Calculated properties

C20H28Br2O4 [#14], 4 GPa by optB88-vdW (remark: doubtful) → electron effective mass 4.66 electron masses
LiNbO3-type zinc metastannate [#161], biaxial ε_∥ = +1.5%, (11-20) plane by HSE06 → strain normal to the (11-20) plane -1.247 %
ordered AlSb0.8As0.2 [#166] by rVV10 → density of states within about 0.2 eV of the Fermi level 0.472 states/eV per atom
In3Ga3PSb5 [#6], uniaxial strain ε = +1.6% along [001] by PET-MAD-S 1.6 (machine-learned potential) → energy relative to the unstrained cell 1.981 meV/atom, uniaxial stress, positive in tension 1.309 GPa
C4H8N3O4As [#1], using the C4H8N3O4P cell parameters by rVV10 (remark: doubtful: two programs disagree under rVV10) → electron effective mass 4.96 electron masses
Ca2RhZnO6 [#12], 2.5 GPa by LAK → calculated band gap 0.21 eV
MoSi2-type HfPd2 by PBEsol → bulk modulus 181 GPa
AlInN2 [P3m1] by r²SCAN → elastic constant C13 98.05 GPa, elastic constant C33 350.8 GPa, elastic constant C44 67.19 GPa, Poisson's ratio (Hill average) 0.291, Vickers hardness (empirical estimate) 12.36 GPa, longitudinal speed of sound in a polycrystal 7.138 km/s
MnNiTe2O8 [#164] by HSE06 (remark: doubtful: the run may have ended in a false, metastable or unconverged electronic or spin state) → density 5.218 g/cm³, mean distance to the nearest neighbour 1.831 Å, lattice constant a 6.017 Å, lattice constant c 5.044 Å, mean distance from the Te site to its 4 nearest neighbours 2.008 Å
LiCaLuF6 [#143] by WC → formation energy -3.92 eV per atom
Al6Se5S [P3m1], +3% biaxial strain in the (0001) plane, other dimensions held by EV93 → hole mass (harmonic mean over directions) 0.771 m_e
Y2CoNi4Si3 [P-4m2], at 2 GPa by PBEsol → density of states within about 0.2 eV of the Fermi level 0.825 states/eV per atom, spin polarisation near the Fermi level -20.68 %, largest spin moment on one atom 1.463 μB, magnetocrystalline anisotropy (positive for an easy axis) -0.040 meV/atom, magnetocrystalline anisotropy per volume (positive for an easy axis) -0.456 MJ/m³, orbital moment of the most magnetic element 0.100 μB
Ti2Mo5 [#166] by HSE06 (remark: doubtful: it includes the strain energy of another functional's geometry) → formation energy -0.10 eV per atom
ZrCoGe [#62], uniaxial strain ε = -2% along [010] by r²SCAN → longest distance from Zr to its first shell of neighbours 3.470 Å, mean transverse strain 0.656 %
Fe5Ga4Si [#123], using the Fe5Al4Si cell parameters by BEEF-vdW → density of states within about 0.2 eV of the Fermi level 0.996 states/eV per atom, spin polarisation near the Fermi level -59.11 %, largest spin moment on one atom 0.753 μB
Pb2CaNAs [#123] by r²SCAN → lattice constant a 4.986 Å, lattice constant c 4.729 Å, density 7.677 g/cm³, mean distance to the nearest neighbour 2.630 Å
Hf4FeCu3 [#47] by OFR2 (remark: doubtful: it includes the strain energy of another functional's geometry) → formation energy -0.16 eV per atom
PbGe2H6 [#12] by HSE03 → calculated smallest direct gap 0.850 eV
LiRhSe2 [#164], 4 GPa by PBEsol → elastic constant C33 83.76 GPa, elastic constant C44 47.68 GPa, Poisson's ratio (Hill average) 0.274, longitudinal speed of sound in a polycrystal 4.557 km/s, transverse speed of sound in a polycrystal 2.543 km/s, elastic Debye temperature 331.4 K
C10H16N2Se2 [#2], 1 GPa by DD-RSH-CAM → calculated smallest direct gap 4.737 eV
La4SbSe2S [#69] by vdW-DF2 → calculated band gap 0.00 eV
Sr3Ru2FeO9 [Cmcm] by r²SCAN → largest spin moment on one atom 3.970 μB
BaSr5O6 [#12] by HSE06+BSE → refractive index at 589 nm with excitons 2.027
MnAl6Sn2 [#189] by PBEsol → volume 18.1 Å³ per atom
ZnSc2GeN4 [#121] by PBEsol → bulk modulus 154 GPa
ordered Mg0.4Zn0.6S [#44], uniaxial strain ε = +1% along [010] by MVS → calculated smallest direct gap 3.613 eV
ordered SnSe0.5Te0.5, two-dimensional crystal, both in-plane lattice constants changed by +2% by LAK (remark: doubtful: it relaxed to a cell whose proportions differ from the given one's by over 8%) → electron affinity 3.17 eV
SrPdCuZn [R3m] by PBEsol → volume 20.8 Å³ per atom
ZnSnAsP [I212121] by PBEsol+U → volume 23.4 Å³ per atom
In3PAsSb [#6] by r²SCAN → lattice constant a 7.590 Å, lattice constant b 4.375 Å, lattice constant c 10.71 Å, density 5.341 g/cm³, mean distance to the nearest neighbour 2.625 Å, β of the conventional cell 90.08 °
Cu2MnZrS4 [Fmm2] by r²SCAN → hole mass (harmonic mean over directions) 1.566 m_e, shear modulus (Hill average) 16.67 GPa, Young's modulus (Hill average) 46.53 GPa, largest spin moment on one atom 4.261 μB, Poisson's ratio (Hill average) 0.395, longitudinal speed of sound in a polycrystal 4.843 km/s
C10HgMn2O10 [#2] by G0W0+BSE → binding energy of the lowest direct exciton 1.194 eV, energy of the lowest bright exciton 3.768 eV, refractive index at 589 nm with excitons 2.032